We ran DFT-PBEsol on TiHf (space group Pm-3m, no. 221) and found that its modulus of rigidity is 12 GPa and its Young's modulus E is 36 GPa. When NaCaAs (space group P-62m) is calculated with G0W0 with spin-orbit coupling, the calculated electronic band gap is 2.03 eV. We ran r²SCAN+U+rVV10 on SnCo2NiO6 (space group C2/m, no. 12) and found that its total magnetic moment per atom is 0.00 μ_B/atom. When Nb3CaO6 (space group Immm, no. 71) is calculated with DFT-r2SCAN, the ΔH_f is -2.88 eV per atom. We ran DFT-r2SCAN on PbCo (space group P63/mmc, no. 194) and found that its ρ_calc is 11.48 g cm⁻³, its formation energy with respect to competing phases is 360 meV atom⁻¹, its cohesive energy is 3.41 eV per atom and its D(E_F) is 0.40 per eV per atom. We ran DFT-r2SCAN on AlCo3Mn2 (space group Cmmm, no. 65) and found that its bulk elastic modulus is 143 GPa. We ran DFT-HSE06 on RhK2O3 (space group Immm, no. 71) and found that its calculated electronic band gap is 0.00 eV. We ran PBEsol+DMFT at 600 K, paramagnetic on RuBaF5 (space group P21/c, no. 14) and found that its highest DMFT-calculated instantaneous local moment along the quantization axis is 1.25 μ_B, its max. long-lived local moment m_z (DMFT, PM phase) is 0.96 μ_B and its DMFT band gap in the paramagnetic phase is 1.4 eV. We ran rev-vdW-DF2 on Sb5B24O2N22Br6F (space group P1, no. 1) and found that its volume per atom is 14.5 A^3/atom. When the (010) facet of Al2MgSiN4 (space group Pmn21, no. 31) is calculated with r²SCAN+rVV10, the surface energy γ is 2.33 J m-2. When Au5NiCaAs3 (space group Pm, no. 6) is calculated with DFT-r2SCAN, the ΔH_f is -0.26 eV per atom. When sodalite-type ZnO is calculated with DFT-r2SCAN, the ρ_calc is 4.67 g cm⁻³ and the cohesive energy is 3.69 eV per atom. In the lab, ZnO (P63mc) shows a cohesive energy of 728.18 kJ/mol (enthalpy of atomisation at 298.15 K). In the lab, ZnO (zincite, P63mc) shows a density of 5.6 g/cm³ (synthetic). We ran the RPA on the bulk modulus (on r²SCAN's orbitals) on NiWB (space group Pnma, no. 62) and found that its bulk modulus in the random-phase approximation is 327 GPa. When GaBe4Co (space group F-43m, no. 216) is calculated with DFT-r2SCAN, the bulk elastic modulus is 161 GPa. When Co8Th3La (space group P-4m2, no. 115) is calculated with DFT-r2SCAN, the total magnetic moment per atom is 0.71 μ_B/atom. We ran r²SCAN+rVV10 on AcFrPo2 (space group Fm-3m, no. 225) and found that its volume per atom is 40.5 A^3/atom. We ran DFT-r2SCAN on SbAsS3 (space group P21/c, no. 14) and found that its volume per atom is 27.1 A^3/atom. We ran DFT-r2SCAN on WGa2N4 (space group Pna21, no. 33) and found that its ρ_calc is 6.76 g cm⁻³, its formation energy with respect to competing phases is 223 meV atom⁻¹ and its cohesive energy is 5.04 eV per atom. We ran DFT-r2SCAN on TiCeGe2 (space group Cmcm, no. 63) and found that its volume per atom is 21.9 A^3/atom. When the (010) facet of Rb3LiB4F16 (space group Pm, no. 6) is calculated with DFT-r2SCAN, the surface energy γ is 0.16 J m-2. We ran DFT-r2SCAN on Ti4MoNi3 (space group P4/mmm) and found that its maximum local moment m_max is 0.62 μ_B, its magnetization is 0.00 T, its modulus of the electron spin polarization P(E_F) is 0.00 % and its E(lowest non-FM order) − E(FM) is -12.7 meV per magnetic atom. We ran DFT-r2SCAN on the (100) surface of BeB4O6(OH)2 (space group P21) and found that its surface energy γ is 0.47 J m-2. We ran DFT-PBEsol on InNiPd2 (space group Fm-3m, no. 225) and found that its total magnetic moment per atom is 0.00 μ_B/atom. We ran r²SCAN+rVV10 on AlSbO4 (space group P-421m, no. 113) and found that its ΔH_f is -2.38 eV per atom.